MACE-MPA-0 (machine-learned potential) predicts that Mg2InSbO6 (R3) has an elastic tensor component C44 of 77.55 GPa and a Hill-averaged Poisson ratio of 0.282. MS-B86bl predicts that a molybdenum substitutional on hafnium in Hf2MnCo3 (P6_3/mmc, #194) (1 out of 12) (remark: not the ground state; doubtful) has a DOS within ~0.4 eV of EF of 0.992 states/eV per atom, a spin polarization P close to the Fermi level of -10.54 %, a total spin moment per cell of 19.02 μ_B and a largest local spin magnetic moment μ_spin of 2.219 μ_B. HSE06 gives the SrNiSi3 (1 0 0) surface (I4mm, #107) (12.4 Å thick film) a calculated band gap Eg of 0.00 eV. PBEsol gives MoGeO4 (I4_1md, #109) an elastic tensor component C13 of 151.5 GPa, an elastic tensor component C33 of 518.2 GPa, an elastic tensor component C44 of 117.5 GPa, a Hill-averaged Poisson ratio of 0.289, a polycrystalline P-wave velocity of 7.758 km s⁻¹ and an aggregate shear-wave velocity VS of 4.224 km s⁻¹. r2SCAN predicts that the Ba3Cu2O5 (0 1 0) surface (Immm, #71) (6.1 Å thick film) has an ionization potential (IP) of 3.35 eV. PBEsol gives the (0001) surface of InSn3 (P63/mmc) (5.5 Å film) a surface energy σ of 0.35 J m⁻². PBEsol gives the (010) surface of Zr4BTe4 (C2/m) (5.6 Å film) a ⟨dNN⟩ of 2.521 Å, an extent of the slab's atomic coordinates along the surface normal of 4.522 Å and a shortest interatomic distance d_min of 1.715 Å. SevenNet-0 (machine-learned potential) predicts that CsRbTe (P4/nmm) has a shear modulus (VRH average) of 4.26 GPa, a Young's modulus E in the Hill approximation of 11.17 GPa, an elastic tensor component C11 of 15.24 GPa, an elastic tensor component C12 of 8.10 GPa, an elastic tensor component C13 of 5.97 GPa and an elastic tensor component C33 of 17.62 GPa. SOGGA predicts that a neutral tin antisite on the niobium site (14-fold site) in Nb6FeSn2 (P31m, #157) (calculated in a cell of 27 atoms) has a DOS within ~0.4 eV of EF of 0.761 states/eV per atom. PBEsol gives a neutral Si vacancy (next to 6 Hf and 3 Pd) in HfPdSi (P21/m) (36-atom cell) a DOS within ~0.4 eV of EF of 0.382 states/eV per atom. PBEsol+DMFT predicts that AlB2-type manganese diboride (P6/mmm, #191) (remark: not the ground state) has a maximum PM-phase persistent d-shell moment of 1.873 μ_B and a largest instantaneous d-shell magnetic moment of 2.539 μ_B. HSE06 predicts that Y2AgZn4Al3 (C222, #21) (remark: doubtful) has a DOS within ~0.4 eV of EF of 0.310 states/eV per atom. PBEsol+D3 predicts that a gold substitutional on magnesium (site 2 of 3) in Mg3HgZn2S6 (Cm, #8) (1 out of 9) (remark: doubtful: the moment doesn't fit the electron count, so bands are partly filled on this k-mesh) has a total spin moment per cell of 0.897 μ_B and a largest local spin magnetic moment μ_spin of 0.239 μ_B. GW (G₀W₀@HSE06) predicts that GeSi11 (R3, #146) has a calculated largest spacing between adjacent energy levels near the Fermi level of 1.044 eV and a calculated HOMO-LUMO energy gap ΔEHL of 1.044 eV. LDA gives the CsClF (1 1 0) surface (I4/mmm, #139) (12.0 Å thick film) a calculated min. direct gap of 3.157 eV. HSE06 predicts that a bismuth substitutional on antimony in CsNaSb (I4/mmm, #139) (1 out of 10) (remark: doubtful) has a calculated largest spacing between adjacent energy levels near the Fermi level of 0.403 eV and a calculated HOMO-LUMO energy gap ΔEHL of 0.403 eV. SevenNet-0 (machine-learned potential) predicts that distrontium stannate (P4_2/ncm, #138) has a ΔEf of -2.43 eV atom⁻¹. PBEsol predicts that the HfTi5In6 (0 0 1) surface (Immm, #71) (6.3 Å thick film) has a DOS within ~0.2 eV of EF of 1.407 states/eV per atom. HSE06 gives a neutral tellurium-site vacancy (site 1 of 6) in W2MoTe6 (P3m1, #156) (calculated in a cell of 36 atoms) a calculated largest spacing between adjacent energy levels near the Fermi level of 0.588 eV and a calculated HOMO-LUMO energy gap ΔEHL of 0.588 eV. DD-RSH-CAM gives S substituting for Te in AgAlTe2 (I-42d) (1 in 16) a calculated largest spacing between adjacent energy levels near the Fermi level of 2.285 eV and a calculated HOMO-LUMO energy gap ΔEHL of 2.285 eV. Experimentally, undoped AgAlTe2 (I-42d) has a band gap of 2.27 eV. HSE06 predicts that the Li2AgAsS4 (1 0 0) surface (I-42m, #121) (11.1 Å thick film) has an electron affinity (EA) of 4.29 eV. HSE06 gives ZrV2Ga4 (I4/mmm) a ΔEf of -0.49 eV atom⁻¹. HISS predicts that a sheet of diarsenic triselenide (P-3m1, #164) (layer count 1) has a calculated band gap Eg of 1.40 eV. In the lab, bulk As2Se3 (amorphous) shows an optical gap of 1.75 eV (approximate). r2SCAN predicts that BeZn3S4 (P-43m, #215) has a Hill-averaged Poisson ratio of 0.284, a polycrystalline P-wave velocity of 6.034 km s⁻¹, an aggregate shear-wave velocity VS of 3.313 km s⁻¹ and a Debye temperature from elastic constants of 418.1 K.